## 3R-NbS2
PBEsol+DMFT results
largest persistent d-electron local moment in the paramagnet: 0.255 μ_B
max. instantaneous d moment: 1.690 μ_B
ratio of the quasiparticle effective mass to the band mass: 1.180

## ordered Cs2.5K0.5Sb in P-6m2, hexagonal
GGA-PBEsol results
ΔH_f: -0.40 eV/atom

## Sc3Ru2Co in P4/mmm, tetragonal
GGA-PBEsol results
N(E) within ~0.4 eV of E_F: 0.819 states/eV per atom

## Ba2CrWNi2As4 in C222, orthorhombic, (1+1) SL
LDA results
magnetization M: 0.33 μB/atom

## HgCu2SbS4 in I-42m, tetragonal
PET-MAD-S 1.6 (machine-learned potential) results
volume: 21.9 Å³/atom

## CaBeSbH in P3m1, trigonal
GGA-PBEsol results
volume: 16.7 Å³/atom

## AlB2-type CrB2 in P6/mmm
r²SCAN results
remark: doubtful
atomic orbital magnetic moment (most magnetic element): -0.014 μ_B

## Hf6SnGeN2 in Amm2, 1 + 1 superlattice
GGA-PBEsol results
ΔH_f: -1.16 eV/atom

## ScSF in P4/nmm, tetragonal
r²SCAN results
hole effective mass (harmonic mean over directions): 0.528 mₑ

## SrCaPt4Sb4 in P4mm, 1 + 1 superlattice
LDA results
N(E) within ~0.4 eV of E_F: 0.470 states/eV per atom

## Ti3Sb in Cmcm
HSE results
N(E) within ~0.4 eV of E_F: 0.766 states/eV per atom

## BaCa2Zn2Cd2 in R-3m, rhombohedral
r²SCAN+SOC results
remark: doubtful: it includes the strain energy of another functional's geometry
ΔH_f: -0.24 eV/atom

## BiInAs2 in R3m, rhombohedral
r²SCAN results
remark: doubtful: it includes the strain energy of another functional's geometry
ΔH_f: 0.02 eV/atom

## Ni3Pd3Sn2 in P21/m, monoclinic, (2+2) SL
r²SCAN results
ΔH_f: -0.26 eV/atom

## B2 CoFe
OFR2 results
ΔH_f: -0.10 eV/atom

## BaSrAu2Si2 in P-6m2, hexagonal, (3+3) SL
GGA-PBEsol results
volume: 25.0 Å³/atom